{"compound": "Ca₄Ti₄O₁₁(-112) surface", "space_group": "P1", "method": "r2SCAN", "surface energy [J/m²]": 1.15}